Computed values

Within PET-OMat-S (machine-learned potential), tetragonal perovskite KNbO₃ (ε_[100] = +1%, uniaxial) is found to have an energy relative to the unstrained cell of 0.974 meV/atom and a uniaxial stress, positive in tension of 2.401 GPa.